Computed values

With optB88-vdW//rev-vdW-DF2, we obtain for the reaction SiH4* + Cl* → SiH3* + HCl* on Si-terminated NiSi2(111) precovered with 9.5 Cl per nm² (1.15 nm² cell) (remark: the same calculation in rev-vdW-DF2 missed its lab check on clean surfaces' barriers; the surface itself rearranges; the barrier may be too high, as the path starts above the reactants' lowest state; the layer rearranges into a higher form than its reference, and a lower one may exist) an activation energy relative to the separately adsorbed reactants of 3.05 eV.
Calculations on CNC(CH3)NC* + O* → CNC(CH2)NC* + OH* on Ni(111) with RPBE//rev-vdW-DF2 yield an activation energy relative to the separately adsorbed reactants of 1.68 eV.
With rev-vdW-DF2, we obtain for the reaction Ru(cymene)(tmm)* + O* → Ru(cymene)* + CH2C(CH2)CH2O* on Ru(0001) precovered with 5.0 O per nm² (1.59 nm² cell, cymene: p-cymene, tmm: trimethylenemethane) (remark: this method missed its lab check on clean surfaces' barriers; a lower minimum lies just before the saddle; DFT didn't follow the whole path) an activation energy relative to the separately adsorbed reactants of 0.12 eV.
With RPBE//rev-vdW-DF2, we obtain for the reaction cyclo[CCHCHCHCHCH]* + O* → cyclo[CCCHCHCHCH]* + OH* on Rh(100) an activation energy relative to the separately adsorbed reactants of 0.93 eV.
Calculations on the elementary step hfac* + N2H4* → H(hfac)* + NH2NH* over Ir(100) (Hhfac: hexafluoroacetylacetone (enol), hfac: hexafluoroacetylacetonate) with optB88-vdW//rev-vdW-DF2 (remark: the same calculation in rev-vdW-DF2 missed its lab check) yield an activation energy relative to the separately adsorbed reactants of 0.35 eV.
With rev-vdW-DF2, we obtain for the reaction WF6* + Zn* → WF5* + ZnF* on W(110) (remark: this method missed its lab check; an adsorbed state has a lower form, perhaps behind a barrier; only an estimate, as no saddle converged; further bonds break past the saddle) an activation energy relative to the separately adsorbed reactants of 0.07 eV.
With RPBE//rev-vdW-DF2, we obtain for the reaction Ti(N(CH3)2)2Cl2* + SiCl3* → Ti(N(CH3)2)2Cl* + SiCl4* on Si/Ti-terminated Ti5Si3(0001) (remark: the program warned about an electronic state; the barrier may be far too high, as the path may not begin at the reactant's lowest pose; further bonds break past the saddle) an activation energy relative to the separately adsorbed reactants of 2.07 eV.
Calculations on the reaction MoH2Cp2* + O* → MoH2(cyclo[CCHCHCHCH])(Cp)* + OH* on Mo(110) precovered with 6.8 O per nm² (supercell area of 1.75 nm²) with r2SCAN+rVV10//rev-vdW-DF2 (remark: the same calculation in rev-vdW-DF2 missed its lab check on clean surfaces' barriers; an adsorbate's ring lies on the surface, and has nearly left its metal) yield an activation energy relative to the separately adsorbed reactants of 1.62 eV.
With RPBE//rev-vdW-DF2, we obtain for c-C5H5(a) + O(a) → c-[CCHCHCHCH](a) + OH(a) on Pt(111) an activation energy relative to the separately adsorbed reactants of 1.68 eV.
With r2SCAN+rVV10//rev-vdW-DF2, we obtain for the elementary reaction MoF5(ads) + SiCl3(ads) → MoF4(ads) + SiCl3F(ads) on Mo/Si-terminated tetr-MoSi2(110) (remark: the same calculation in rev-vdW-DF2 missed its lab check) an activation energy relative to the separately adsorbed reactants of 0.65 eV.
With rev-vdW-DF2, we obtain for the reaction ScCp2Cl* + H* → ScCp2* + HCl* on Al/Sc-terminated Al3Sc(111) precovered with 10.3 H per nm² (supercell area of 2.03 nm²) (remark: this method missed its lab check on clean surfaces' barriers; the saddle has no imaginary mode on a rigid slab) an activation energy relative to the separately adsorbed reactants of 1.78 eV.
With r2SCAN+rVV10//rev-vdW-DF2, we obtain for the reaction H2* + Br* → HBr* + H* on Al-terminated D023-ZrAl3(110) (remark: the same calculation in rev-vdW-DF2 missed its lab check; the saddle has no imaginary mode on a rigid slab) an activation energy relative to the separately adsorbed reactants of 1.61 eV.
With RPBE//rev-vdW-DF2, we obtain for Al(CH3CH(CH2)CH3)3Cl* + RuCl3* → Al(CH3CH(CH2)CH3)2Cl* + Ru(CH3CH(CH2)CH3)Cl3* on the Al/Ru-terminated RuAl(110) surface an activation energy relative to the separately adsorbed reactants of 0.60 eV.
Calculations on the conversion of NH3* and Br* to NH2* and HBr* on the Si-terminated (210) facet of HfSi (unit cell with b < c < a) with optB88-vdW//rev-vdW-DF2 (remark: the same calculation in rev-vdW-DF2 missed its lab check; a lower path, on which other bonds change too, may exist) yield an activation energy relative to the separately adsorbed reactants of 2.17 eV.
Calculations on the reaction of adsorbed N,N'-dimethylacetamidinate with adsorbed NH3 to give adsorbed N,N'-dimethylacetamidine and adsorbed NH2 on Co(0001) (HMe-amd: N,N'-dimethylacetamidine, Me-amd: N,N'-dimethylacetamidinate) with RPBE//rev-vdW-DF2 yield an activation energy relative to the separately adsorbed reactants of 1.21 eV.
Calculations on the reaction WBr5* + H* → WBr4* + HBr* on Si-terminated tetragonal WSi2(112) precovered with 7.2 H per nm² (supercell area of 1.24 nm²) with RPBE//rev-vdW-DF2 (remark: the layer rearranges into a higher form than its reference, and a lower one may exist; the barrier may be too high, as the path starts above the reactants' lowest state) yield an activation energy relative to the separately adsorbed reactants of 2.10 eV.